Calculated properties

Crystal & Space group & Case & Method & Result \\
\hline
KNbOF3 & P4mm, #99 & - & constrained RPA (on PBEsol's bands without spin) & cRPA Hubbard U for the frontier d bands 5.2 eV; cRPA U/W ratio of the frontier d bands 2.86; ratio of the intersite electron-transfer energy cost to the hopping-induced orbital broadening 2.87 \\
BaCoO2 & P3121, #152 & - & constrained RPA (on PBEsol's bands without spin) & cRPA Hubbard U for the frontier d bands 4.3 eV; cRPA Hund's coupling J for the frontier d bands 0.47 eV; cRPA U/W ratio of the frontier d bands 2.19; ratio of the intersite electron-transfer energy cost to the hopping-induced orbital broadening 1.71 \\
Na2CuF4 & P21/c, #14 & bands: r2scan & constrained RPA (on r²SCAN's bands without spin) & cRPA Hubbard U for the frontier d bands 6.0 eV; cRPA U/W ratio of the frontier d bands 29.36; ratio of the intersite electron-transfer energy cost to the hopping-induced orbital broadening 37.86 \\
Cs2VBr6 & I4/mmm, #139 & bands: r2scan & constrained RPA (on r²SCAN's bands without spin) & cRPA Hubbard U for the frontier d bands 3.3 eV; cRPA Hund's coupling J for the frontier d bands 0.40 eV; cRPA U/W ratio of the frontier d bands 10.26; ratio of the intersite electron-transfer energy cost to the hopping-induced orbital broadening 7.63 \\